First-principles data

Pt2MgBaO6 [P6_3/mcm] by r2SCAN -> bulk modulus 98 GPa
Ag3Ac3As4 [I-43d] by r2SCAN -> bulk modulus 68 GPa